First-principles data

Calculations on Ta₃MoZn₈ [P3m1] with r2SCAN meta-GGA yield an Im ε_inter at ħω = 0.5 eV of 46, an Im ε_inter at ħω = 0.75 eV of 38, an Im ε_inter at ħω = 1 eV of 36, an Im ε_inter at ħω = 1.25 eV of 39, an Im ε_inter at ħω = 1.5 eV of 32 and an Im ε_inter at ħω = 2 eV of 22.